Simulation summary

Compound	Space group	System	Functional	Mean distance to the nearest neighbour [Å]	Distance between the film's outermost nuclei [Å]	Shortest distance between two atoms [Å]
IrPtZr4	P4/mcc, tetragonal	(101) facet, t_film = 6.3 Å	r2SCAN meta-GGA	2.681	4.777	2.648
FeRh4Si2	R-3m	(0001) surface, 13.3 Å film	DFT (PBEsol)	2.425	11.43	2.394
MnFeHfSi2	I-4m2	(100) surface, 7.4 Å film	DFT (PBEsol)	2.377	5.961	2.228
ScPdGa	P-6m2	(11-20) surface, 8.7 Å film	r2SCAN meta-GGA	2.607	6.920	2.471